DFT (r2SCAN) predicts that CdInNi₃S₂ in R3̄m, rhombohedral has a cell volume per atom of 16.1 Å^3/atom.
DFT (r2SCAN) gives ordered Mg₀.₄Zn₀.₆Se in R3m, rhombohedral a Fröhlich α_e of 0.52, a large-polaron binding energy E_p (electrons) of 17.5 meV, a Fröhlich coupling constant for holes of 1.40, a Fröhlich polaron binding energy for holes of 48.5 meV, a mean LO-phonon energy E_LO of 34 meV and a high-frequency dielectric constant ε_∞ used in the polaron model of 5.46.